Calculated properties

crystal & symmetry & case & functional & change in volume [%] \\
\hline
C7H7Cl2CuN7 & P-1 & at 1.5 GPa & r²SCAN+D3(BJ) & -8.349 \\
Pb2Sb4SiSn & I-4, tetragonal & external pressure of 3 GPa & r²SCAN & -4.958 \\